First-principles data

MgNiSi (100) surface (P4/nmm, tetragonal), film thickness 9.6 Å; DFT (PBEsol); surface energy: 1.40 J/m2
2H-tungsten ditelluride, Wᵢ[0], 24 atoms/cell; r²SCAN+rVV10; calculated gap between filled and empty levels: 0.000 eV
Au₇Al₃ (P6₃mc, hexagonal), Cd_Al, substituted fraction x = 1/12; optPBE-vdW (remark: doubtful: it includes the strain energy of another functional's geometry); substitution energy: 0.79 eV
Tl₂SeCl₂Br₄ (I4/m, tetragonal); MACE-MPA-0 (machine-learned potential); volume: 33.3 Å³/atom
ordered Sn₀.₀₆₂₅Ge₀.₇₅Si₀.₁₈₇₅ (Pm, monoclinic), Al_Ge (site 9 of 12), substituted fraction x = 1/24; MACE-MPA-0 (machine-learned potential); substitution energy: 0.25 eV
SrCa3Rh (P-1), (001) surface, 21.1 Å film; MACE-MPA-0 (machine-learned potential); surface energy: 0.35 J/m2
YB₂C (100) surface (Pbam, orthorhombic), film thickness 6.7 Å; PET-OMAD-S (machine-learned potential); surface energy: 2.49 J/m2
Co4Ni5 (I4/mmm), (001) surface, 3.5 Å film; r²SCAN+rVV10; net magnetic moment: 1.36 μB/atom